Calculated properties

| Compound | Space group | Method | Remark | Mixing energy relative to Sn₄HgSe₅ and Pb₄HgSe₅ in the C2/m structure [meV per atom] |
|---|---|---|---|---|
| SnPb₃HgSe₅ | Cm | MACE-MPA-0 (machine-learned potential) | doubtful: the cell and its end members may not have kept one structure | -1.370 |